Simulation summary

According to r2SCAN shifted to the HSE06 gap, FeLuKS3 in Cm has a calculated onset above band gap of 0.01 eV, an onset of direct absorption at 10 per μm of 1.87 eV, a direct absorption at 589 nm of 6.4 per μm and an efficiency of an ideal solar cell 0.5 μm thick by direct absorption of 24.4 %.
At the r2SCAN+U shifted to the HSE06 gap level, NiNaK2F6 in I4/mmm shows a calculated onset above band gap of 0.08 eV, an onset of direct absorption at 10 per μm of 5.43 eV and an efficiency of an ideal solar cell 0.5 μm thick by direct absorption of 2.3 %.
At the r2SCAN shifted to the HSE06 gap level, Li2CeScSe4 in P2/m shows a calculated onset above band gap of 0.14 eV, an onset of direct absorption at 10 per μm of 4.52 eV, a direct absorption at 589 nm of 0.00 per μm and an efficiency of an ideal solar cell 0.5 μm thick by direct absorption of 12.8 %.
At the r2SCAN+rVV10 shifted to the HSE06 gap level, iridium diselenide (IrSe2) in P-1 shows a calculated onset above band gap of 0.28 eV and an efficiency of an ideal solar cell 0.5 μm thick by direct absorption of 20.9 %.
According to r2SCAN shifted to the HSE06 gap, BiLiKF6 in P-31c has a calculated onset above band gap of 0.13 eV, an onset of direct absorption at 10 per μm of 1.63 eV and an efficiency of an ideal solar cell 0.5 μm thick by direct absorption of 5.4 %.
At the r2SCAN+rVV10 shifted to the HSE06 gap level, PaSe4Br6 in P-1 shows a calculated onset above band gap of 0.06 eV, an onset of direct absorption at 10 per μm of 1.27 eV, a direct absorption at 589 nm of 0.22 per μm and an efficiency of an ideal solar cell 0.5 μm thick by direct absorption of 19.8 %.
According to r2SCAN+U+rVV10 shifted to the HSE06 gap, FeCaCl6 in C2/c has a calculated onset above band gap of 0.07 eV, an onset of direct absorption at 10 per μm of 1.95 eV, a direct absorption at 589 nm of 20 per μm and an efficiency of an ideal solar cell 0.5 μm thick by direct absorption of 27.2 %.
At the r2SCAN shifted to the HSE06 gap level, VFeTlS3 in P21/m shows a calculated onset above band gap of 0.11 eV, an onset of direct absorption at 10 per μm of 1.54 eV, a direct absorption at 589 nm of 18 per μm and an efficiency of an ideal solar cell 0.5 μm thick by direct absorption of 30.2 %.
At the r2SCAN shifted to the HSE06 gap level, Pa2AcCeO8 in I-4m2 shows a calculated onset above band gap of 0.02 eV, an onset of direct absorption at 10 per μm of 1.80 eV, a direct absorption at 589 nm of 19 per μm and an efficiency of an ideal solar cell 0.5 μm thick by direct absorption of 24.5 %.